At the PBEsol ΔSCF on r²SCAN+rVV10 geometries level, a surface N atom (bonded to H and Si, and to C of the adsorbate; 0.4 Å below the adsorbate-free surface's top heavy atom) beside reacted butanal (inserted into a surface Si-N bond) on a-Si$_3$N$_4$ with 4.3 NH$_2$/nm² and 4.3 NH/nm² (θ = 0.86 nm⁻²) (remark: its lab check passed, but had no case like this; one small patch, and a learned potential made the glass; the surface is metastable, as it has a lower form; other products may be lower) shows a N 1s binding energy (referenced to the vacuum level of the adsorbate-free surface, calibrated to one measured line) of 402.14 eV and a N 1s core-level shift with respect to the substrate line of 0.98 eV.